First-principles data

[PBEsol] corundum V2O3, -3% biaxial strain in the (10-10) plane, other dimensions held: calculated band gap = 0.0 eV [lab value: unstrained V2O3 (phase not stated): band gap 0.6 eV (approximate, insulating phase below about 150 K)]
[HSE06] MgZn2CdSTe3 (space group Pm, monoclinic): energy of formation = -0.8 eV per atom
[PBEsol] InGaZnO4 (space group Imma): volume = 12 Å³ per atom
[PBEsol] MgCdSe2 (space group I-42d, tetragonal): energy of formation = -0.9 eV per atom
[r2SCAN+D3(BJ)-ATM] Hf2NbSe2Te4 (space group P3m1, trigonal), +1.5% uniaxial strain along [11-20], other dimensions held: density of states within about 0.2 eV of the Fermi level = 0.367 states/eV per atom, energy relative to the unstrained cell = 1.645 meV/atom, uniaxial stress, positive in tension = 1.335 GPa
[LDA] SnPbGe2Te6 (space group P312, trigonal), -1% biaxial strain in the (0001) plane: lowest optical phonon at the zone centre (negative if imaginary) = 12.89 cm⁻¹
[PET-OMAD-S (machine-learned potential)] L21 TiCu2Al, -1% biaxial strain in the (110) plane: energy relative to the unstrained cell = 2.203 meV/atom, mean in-plane stress, positive in tension = -2.724 GPa
[PET-OMAD-S (machine-learned potential)] Sc2PdAg (space group P4/mmm): shear modulus (Hill average) = 34.82 GPa, Young's modulus (Hill average) = 93.32 GPa, elastic constant C11 = 127.6 GPa, elastic constant C12 = 82.16 GPa, elastic constant C13 = 83.70 GPa, elastic constant C33 = 121.6 GPa
[SevenNet-l3i5 (machine-learned potential)] Ca4SeTe3 (space group Cmmm, orthorhombic), -3% uniaxial strain along [010]: energy relative to the unstrained cell = 6.697 meV/atom, uniaxial stress, positive in tension = -2.424 GPa
[HISS] Y2C3N6 (space group C2/m, monoclinic): calculated band gap = 4.1 eV
[r²SCAN] Pd4Se (space group P-421c, tetragonal), -2% biaxial strain in the (001) plane (remark: without LO-TO splitting): top optical phonon = 228 cm⁻¹
[r²SCAN] MgNiIn (space group I4mm, tetragonal): energy of formation = -0.1 eV per atom